At the vdW-DF-cx level, SrPd2In [Pmma] (-2% biaxial strain parallel to (001)) shows a density of electronic states g(E) within roughly 0.2 eV on either side of the Fermi level of 0.406 states/eV per atom. At the r2SCAN+SOC level, Ta3MgN [Cmcm] shows a density of electronic states g(E) within roughly 0.2 eV on either side of the Fermi level of 0.274 states/eV per atom. At the HSE level, Ca2InSbO6 [R3] shows a CBM effective mass of 0.38 m₀. According to GGA-PBEsol, Ru7Ga3 [C2/m] has a mean atomic volume of 13.6 Å3/atom. At the HSE level, CuAlOSe [P4/nmm] (P = 2 GPa) shows a calculated VBM–CBM gap of 0.00 eV. At the r2SCAN+D3(BJ) level, TiSnS2Se2 [P-3m1] shows a CBM effective mass of 0.91 m₀. At the r²SCAN level, MgAlNO [Pmc2_1] shows an E_f of -2.23 eV per atom. According to r²SCAN, NaBa3Ta2O9 [P-3m1] has an a of 5.881 angstrom, a c-axis lattice parameter of 7.313 angstrom, a ρ_calc of 7.133 g/cc, an average nearest-neighbour interatomic distance of 2.174 angstrom, a min. Na–1NN distance of 2.271 angstrom and a longest Na–neighbour distance in the first coordination sphere of 2.271 angstrom. At the HISS level, TaGe2 [P6222] shows a density of electronic states g(E) within roughly 0.2 eV on either side of the Fermi level of 0.287 states/eV per atom, a G_VRH of 131.1 GPa, an aggregate Young's modulus Y (VRH) of 316.1 GPa, an elastic modulus C11 of 327.5 GPa, an elastic modulus C12 of 82.60 GPa and an elastic modulus C13 of 85.73 GPa. At the MS-PBEl level, BaMnS2O8 [R-3] shows a magnetic moment of 0.42 μB/atom. According to HSE06+D3(BJ), C12H16NiO2S8 [P-1] (at 2 GPa) (remark: without LO-TO splitting) has a highest-frequency Γ mode without LO–TO splitting of 3170 cm⁻¹. At the PET-MAD-S 1.6 (machine-learned potential) level, YSc4InN6 [P2/m] shows a frequency of the lowest Γ-point optical mode (negative values denote imaginary frequencies) of 121.7 cm⁻¹.